crystal	symmetry	system	functional	mean outward shift of the defect site's first shell of neighbours [Å]	largest shift of a host atom [Å]
rhombohedral ordered Mg0.4Zn0.6O	R3m, No. 160	neutral zinc vacancy defect (site 2 of 3), 30-site supercell	GGA-PBE	0.243	0.264
orthorhombic NbWSi4	Cmmm, No. 65	neutral silicon vacancy defect (next to 3 Nb, 5 Si and 2 W), 36-site supercell	r²SCAN	0.019	0.082
trigonal ordered Ga0.5Al0.5P	P3m1, No. 156	neutral aluminum vacancy defect, 36-site supercell	GGA-PBE	-0.066	0.068
tetragonal Ge2SiN4	I-42d, No. 122	neutral germanium vacancy defect, 28-site supercell	r²SCAN	0.062	0.107
trigonal Hf2W2AlC3	P-3m1, No. 164	neutral aluminum vacancy defect, 48-site supercell	GGA-PBE	0.019	0.135
monoclinic SnGe2Te3	Cm, No. 8	neutral germanium vacancy defect (site 1 of 2), 24-site supercell	GGA-PBE	0.070	0.353
rhombohedral LaYAl2O6	R32, No. 155	neutral lanthanum vacancy defect, 40-site supercell	GGA-PBEsol	0.075	0.097
chalcopyrite MgSiN2	-	neutral magnesium vacancy defect, 32-site supercell	GGA-PBEsol	0.164	0.164